Rh3Ti (P6_3/mmc, hexagonal)
functional: TM
electronic DOS in a window of about ±0.2 eV centered on the Fermi energy: 0.838 states/eV per atom

Ni3CaSi2 (P6/mmm, hexagonal), -2% (10-10) biaxial strain
functional: WC
electronic DOS in a window of about ±0.2 eV centered on the Fermi energy: 0.607 states/eV per atom